formula, symmetry, method, remark, result
potassium sodium uranium bromide (KNa2UBr6), R3, hybrid DFT (HSE06), -, calculated least direct gap 3.19 eV
Rb3Tb3ZrS8, R-3m, hybrid DFT (HSE06), 4f levels left out, calculated least direct gap 2.72 eV
cesium thallium cadmium chloride (Cs2TlCd2Cl7), I4/mmm, hybrid DFT (HSE06), -, calculated least direct gap 4.46 eV; calculated band gap with spin-orbit coupling 3.90 eV; calculated least direct gap with spin-orbit coupling 4.44 eV
C8H16N6NiO4, P21/c, hybrid DFT (HSE06), -, calculated least direct gap 4.58 eV; calculated band gap with spin-orbit coupling 4.57 eV
NiV2O4(SeO3)2, P-1, hybrid DFT (HSE06), -, calculated least direct gap 3.42 eV
KB5O7(OH)2·H2O, P21/c, hybrid DFT (HSE06), -, calculated least direct gap 8.16 eV; calculated band gap with spin-orbit coupling 8.16 eV
NiWO(PO4)2, Pnma, r2SCAN+U, -, calculated least direct gap 2.36 eV; calculated band gap with spin-orbit coupling 2.15 eV
Sr4Ti5Si4O22, C2/m, GW (G0W0@r2SCAN), -, calculated least direct gap 4.51 eV; quasiparticle weight at valence top 0.75; quasiparticle weight at conduction bottom 0.76; calculated band gap with spin-orbit coupling 4.50 eV; calculated least direct gap with spin-orbit coupling 4.51 eV
rubidium manganese chromium oxide (RbMnCr2O8), P-1, r2SCAN+U, -, calculated least direct gap 1.46 eV
C9H18N2O3S, P-1, hybrid DFT (HSE06), -, calculated least direct gap 5.90 eV; calculated band gap with spin-orbit coupling 5.88 eV
HgZr4S8, R-3m, hybrid DFT (HSE06), -, calculated least direct gap 0.37 eV; calculated band gap with spin-orbit coupling 0.37 eV; calculated least direct gap with spin-orbit coupling 0.37 eV
CuScSb2S5, Cmc21, hybrid DFT (HSE06), -, calculated least direct gap 1.59 eV; calculated band gap with spin-orbit coupling 1.54 eV; calculated least direct gap with spin-orbit coupling 1.56 eV